RbZnAs (rubidium zinc arsenide) in P4/nmm, using the KZnAs cell parameters by DFT-r2SCAN (remark: doubtful: the gap is so narrow that the bands may be crossed or inverted) => computed smallest direct gap 0.203 eV
SnK₄GeSe₂Te₂ in Pm by HISS => volume 37.9 Å³/atom
Ti₂Ta₂CN in P3m1 by DFT-PBEsol => resistivity times mean free path, ρλ (along c) 11.93 10⁻¹⁶ Ω m²
Y₂GeS in R3̄m by DFT-PBEsol (remark: without LO-TO splitting) => highest zone-center phonon frequency 256 cm-1
LaRu₂In₂B (lanthanum ruthenium indium boride) in P4/mmm by HISS => volume 18.4 Å³/atom
W3Mo3Ru2 in P-4m2 by DFT-HSE06 => formation energy 0.34 eV/atom
Fe-Ni-Cu compound FeNiCu₂ in I4̄m2 by DFT-PBEsol (remark: without LO-TO splitting) => highest zone-center phonon frequency 279 cm-1
Hf3N2 in R3m by r2SCAN+rVV10 => density of states within about 0.2 eV of the Fermi level 0.528 states/eV per atom
titanium dichloride in R3m by rVV10 => volume 19.5 Å³/atom
antimony trifluoride in Cmcm by DFT-PBEsol => computed smallest direct gap 3.730 eV
SrPb₂SnO (strontium lead tin oxide) in P4/mmm, using the Ba₂SrSnO cell parameters by DFT-HSE06 (remark: without LO-TO splitting) => highest zone-center phonon frequency 177 cm-1
Pt-Pd-Ag-In compound PtPdAgIn in Pmmm by WC => computed band gap 0.00 eV
L12 InPt₃ in Pm3̄m by DFT-r2SCAN => density of states within about 0.4 eV of the Fermi level 0.659 states/eV per atom, highest zone-centre vibration of the computed cell 187.5 cm⁻¹
Hf₃S₄Te₂ in C2/m, biaxially strained by -2% in the (100) plane by rVV10 => lowest optical phonon at the zone centre (negative if imaginary) 48.66 cm⁻¹
Al₂InNAs₂ in P3m1, biaxially strained by -1.5% in the (0001) plane by DFT-PBEsol => volume 19.7 Å³/atom
KB₃S₅ in P1, uniaxial strain ε = -2.4% along [010] by MACE-MPA-0 (machine-learned potential) => lowest optical phonon at the zone centre (negative if imaginary) 69.78 cm⁻¹
Ti-Pt-Pd compound Ti₄PtPd in P4/mmm by DFT-PBEsol => lowest optical phonon at the zone centre (negative if imaginary) 92.99 cm⁻¹
LaZrCo2Ga2 in P-3m1 by MACE-MPA-0 (machine-learned potential) (remark: without LO-TO splitting) => highest zone-center phonon frequency 186 cm-1
TiHf₃CN₃ in Pmmm by PBEsol+DMFT => largest lasting moment of a d shell in the paramagnet 0.197 μB, largest instantaneous moment of a d shell 1.452 μB, mass enhancement of the quasiparticles 1.171
MnV₃P₂ (manganese vanadium phosphide) in I4mm by LAK (remark: doubtful: it includes the strain energy of another functional's geometry) => formation energy -0.66 eV/atom
Ti-Pd compound TiPd₇ in Fm3̄m, biaxially strained by +3% in the (001) plane, cell otherwise fixed by GFN1-xTB (tight binding) => lowest optical phonon at the zone centre (negative if imaginary) 23.86 cm⁻¹
Zn₄BeSeTe₄ in Imm2, biaxially strained by +1.5% in the (100) plane, cell otherwise fixed by PBEsol+U => computed band gap 1.40 eV
Ti-Ni compound Ti₂Ni₃ in C2/m by rev-vdW-DF2 (remark: doubtful: it includes the strain energy of another functional's geometry) => formation energy -0.39 eV/atom
Ge₂SeS₂ in Cc by DD-RSH-CAM => computed band gap 2.55 eV
Y4Ga2O in I4/mmm by DFT-HSE06 => lowest optical phonon at the zone centre (negative if imaginary) 53.48 cm⁻¹
Be₅MgS₂Te₄ in P3m1, uniaxial strain ε = -1.5% along [0001] by CHGNet 0.3.0+D3(BJ) (machine-learned potential) => energy relative to the unstrained cell 1.106 meV/atom, uniaxial stress, positive in tension -1.128 GPa
SbRhF₆ in R3̄ by WC => formation energy -1.83 eV/atom
CsRb₂MgBr₅ (cesium rubidium magnesium bromide) in Immm, biaxially strained by -0.75% in the (100) plane by mBEEF => energy relative to the unstrained cell 0.654 meV/atom, mean in-plane stress, positive in tension -0.284 GPa
In₂IBr in C2/m by WC => volume 38.2 Å³/atom
Mg-Pt-Al compound MgPt₂Al in P4/mmm, using the MgAu₂Al cell parameters by BEEF-vdW (remark: without LO-TO splitting) => highest zone-center phonon frequency 240 cm-1
Nb5Si in Cmmm by PET-OMat-S (machine-learned potential) => formation energy -0.19 eV/atom
Hf-W-Al compound Hf₂WAl₃ in R3̄m by rev-vdW-DF2 => density of states within about 0.2 eV of the Fermi level 0.618 states/eV per atom